Calculated properties

amorphous Si3N4 with 4.3 NH2 and 4.3 NH per nm², Mo(CO)6 adsorbed on a full inhibitor layer of butanoic acid (bound by nPrCOOH + NH2* → C4H7O2* + NH3; 4.3 per nm²), less one molecule per cell,, 1.16 nm² cell | optB88-vdW//r2SCAN+rVV10 (remark: not checked against measurements; one patch of a glass that a learned potential made; the slab has a lower form) | molecular adsorption energy (negative if bound) -0.82 eV
the reaction Nb(N(CH3)2)3* → Nb(N(CH3)2)2* + N(CH3)2* on Si-terminated NbSi2(10-12) | rev-vdW-DF2 (remark: this method missed its lab check; the surface itself rearranges; the barrier may be too low, as DFT didn't follow the whole path) | activation barrier from the adsorbed reactant 1.01 eV
clean (111) surface of rhodium, C atom (bonded to H and 2 C, and to Rh of the surface; one of 4 alike) of intact adsorbed benzotriazole, coverage 1.01 per nm² | r2SCAN ΔSCF on r2SCAN+rVV10 geometries (remark: not checked against measurements) | core-level C 1s binding-energy shift (relative to C bonded to H and 2 C in gaseous benzotriazole, 1.38 and 1.39 Å from its heavy neighbours, after adding the adsorbate-free surface's work function) -1.30 eV | initial-state part of the C 1s shift (relative to C bonded to H and 2 C in gaseous benzotriazole, 1.38 and 1.39 Å from its heavy neighbours, after adding the adsorbate-free surface's work function) 1.42 eV | final-state (screening) part of the C 1s shift (relative to C bonded to H and 2 C in gaseous benzotriazole, 1.38 and 1.39 Å from its heavy neighbours, after adding the adsorbate-free surface's work function) -2.72 eV
amorphous In-Ga-O with In:Ga = 3:1, O atom (bonded to 4 In; 3.08 Å from the defect) at interstitial H (charge +1; as a hydroxyl; nearest metals In at 2.6 Å, In at 2.6 Å, Ga at 2.8 Å, In at 2.8 Å and In at 3.2 Å) | DFT (r2SCAN) (remark: not checked against measurements; a learned potential made the glass; includes a lasting rearrangement of the glass; without the cell's charged background, about 0.2 eV higher per unit of positive charge; with the core hole its sign may differ) | initial-state O 1s binding-energy shift (relative to its element's mean in the defect-free film) -0.28 eV | initial-state O 1s binding-energy shift (relative to the same atom without the defect) 0.09 eV
IrH(PF3)4/Al(CH3)3/H2 thermal ALD of IrAl (dosed in that order) on Al/Ir-terminated IrAl(110), doses: 10 Pa for 2 s then 100 Pa for 10 s then 100 Pa for 10 s, with 5 s purges | a mean-field microkinetic model on r2SCAN+rVV10//rev-vdW-DF2 (worse than guessing on published processes) (remark: this model missed its lab check; growth from the precursor alone may be false; no growth of IrAl, with solid Al4C3 favoured; that may be false, as this functional puts deposition too far uphill; not yet steady) | net Al growth per cycle (300 °C) 0.80 atoms/nm² | net Ir growth per cycle (300 °C) 0.00 atoms/nm²
α-Al2O3 (0001) (hydroxylated, bridging OH: 15.3 nm⁻²), surface O atom (bonded to H and 2 Al, and to Zr of the adsorbate; donating 2 H bonds to O; 0.1 Å above the adsorbate-free surface's top heavy atom; one of 2 alike) beside the adsorbed product of the step O-H* + ZrCp(NMe2)3 → O-Zr(C5H5)(NMe2)2* + HNMe2, coverage 0.73 per nm² | PBEsol ΔSCF on r2SCAN+rVV10 geometries (remark: its lab check passed, but had no case like this; the product may have lower forms) | core-level O 1s binding energy (from the vacuum level of the adsorbate-free surface, calibrated to one measured line) 535.66 eV | core-level O 1s binding-energy shift (relative to the substrate's own line) 1.32 eV
anatase TiO2 with 1 Ti replaced by Mg plus 1 Mg interstitial per 8 f.u., lowest arrangement found, stress-free, space group P1, the ideal anatase cell's axes a ≤ b | PBEsol on r2SCAN+rVV10 geometries (remark: not checked against measurements) | mean Born effective charge of Ti along a 6.10 e | mean Born effective charge of Ti along b 5.75 e | mean Born effective charge of Ti along c 5.29 e | mean Born effective charge of Mg along a 2.13 e | mean Born effective charge of Mg along b 2.10 e | mean Born effective charge of Mg along c 2.40 e
near-interfacial V_O in an amorphous HfO2/Al2O3 bilayer, both layers amorphous, 1.7 Å into the amorphous HfO2 from interface 2, at a site bonded to 1 Al + 2 Hf | DFT (r2SCAN) (remark: one site in one model; includes a wider rearrangement of the stack; the carrier is trapped on other atoms nearby; not converged with the cell's size; a lower structure may be missing; the same calculation in HSE06 missed its lab check) | effective correlation energy U (charge +1) 0.82 eV
polar orthorhombic (Pca21) Hf0.5Zr0.5O2 with Sn on 6.25% of the cation sites, (111) film at 0% biaxial strain, one quasi-random Hf15Zr15Sn2O64 cell, single domain, axis 1 the long one and 3 along the polarization as counted from fluorite | DFT (PBEsol) (remark: not checked against measurements) | piezoelectric constant e33 -1.71 C/m² | piezoelectric constant e31 -2.05 C/m² | piezoelectric constant e32 -1.73 C/m² | piezoelectric constant e15 -0.32 C/m² | piezoelectric constant e24 0.63 C/m²
α-quartz silica, Sc substitutional on Si, net spin 2 μB at charge +1 and 1 μB at charge 0, in a metastable form at charge +1 | DD-r2SCAN (remark: the same atoms are lower as another defect; such values missed their lab check) | vertical emission energy if radiative (electron capture at charge +1) 6.85 eV | vertical photoionization energy (electron release from charge 0) 10.02 eV | vertical emission energy if radiative (hole capture at charge 0) 0.56 eV | vertical photoionization energy (hole release from charge +1) 3.73 eV
amorphous phase of InGaZnO4 (270 K/ps quench), In atom (bonded to 5 O at 2.04 to 2.38 Å), defect-free, quenched sample 5 | HSE06 on r2SCAN geometries (remark: such values missed their lab check, which had only other elements; a learned potential made the glass) | quadrupole coupling C_Q of ¹¹⁵In 273 MHz
amorphous In-Ga-O with In:Ga = 1:2, O atom (bonded to 1 In and 3 Ga; 2.81 Å from the defect) at an O vacancy holding one H (charge +1; as H on metal; the missing O was bonded to 1 In and 3 Ga; nearest metals Ga at 2.1 Å, Ga at 2.1 Å, In at 2.2 Å, Ga at 2.4 Å and Ga at 3.2 Å) | LAK on r2SCAN geometries (remark: such values missed their lab check; a learned potential made the glass) | quadrupole coupling C_Q of ¹⁷O 4.05 MHz
β-gallium oxide, Ga vacancy, charge -2, spin 1/2, on the Ga site with 4 O at a mean 1.84 Å, about Cs symmetry, nucleus: O with 2 Ga at 1.98 Å, with the most spin | r2SCAN on HSE06 geometries (remark: the state is in doubt) | quadrupole coupling eQVzz/h of ¹⁷O -13.9 MHz | net spin on the atom (in its Voronoi cell) 0.890 electrons
HCHO* dissociation to HCO* + H* on Ni-terminated δ-Ni2Si(100) (cell axes ordered b < a < c) | RPBE//rev-vdW-DF2 | activation barrier from the adsorbed reactant 0.28 eV | energy of the transition state relative to the gas-phase reactant -0.16 eV
gas-phase dissociative electron attachment e⁻ + MoCpCl(CO)2 → MoCl(CO)2⁻ + Cp | ωB97M-V//ωB97X-D3(BJ) (remark: not checked against measurements; a ground state's spin is unsure) | thermochemical threshold energy at 0 K 1.70 eV
W on In's site with added H near the interface of amorphous HfO2 on amorphous In3GaZn2O8, 3.0 Å into the amorphous In3GaZn2O8 from interface 1 | HISS (remark: one site in one model; the passivant doesn't stay bonded at the defect; not checked against measurements) | passivation reaction energy (negative if exothermic) exchanging atoms with H2 molecules (Fermi level at mid-gap of amorphous In3GaZn2O8) -1.55 eV